Computed values

r²SCAN run on Ba4SrCr5O14 (space group P-3m1) finished: magnetic moment = 0.00 μB/atom
GGA-PBEsol run on CrTaO4 (space group I41md), +2.4% biaxial strain in the (110) plane finished: magnetic moment = 0.50 μB/atom